Simulation summary

Within DD-PBE0 on HSE06 geometries, Sc at the Al position (Sc<sub>Al</sub>) in corundum (alumina) (charge -1, spin 1/2, about C1 symmetry, nucleus: Sc with 6 O at 2.04 to 2.19 Å, part of the defect and with the most spin) is found to have an atomic spin population (Voronoi partitioning) of 0.745 electrons.